Computed values

At the r²SCAN+U level, TlCaCrF$_6$ in Imma, #74 shows an electrons per atom (filled shells, Tl 6s) of 1.9, a band centre from the valence band top (filled shells, Tl 6s) of -2.45 eV, an electrons per atom (filled shells, Tl 6p) of 0.4, a band centre from the valence band top (filled shells, Tl 6p) of -3.59 eV, an electrons per atom (filled shells, Cr 3d) of 3.9 and a band centre from the valence band top (filled shells, Cr 3d) of -2.36 eV.